First-principles data

We ran DFT-HSE06 on AuAg3 (space group Pmm2, No. 25) and found that its calculated band gap is 0.00 eV. When Mg3IrO6 (space group R-3) (-1% biaxial strain in the (0001) plane) is calculated with DFT-r2SCAN, the strain normal to the (0001) plane is 1.049 %.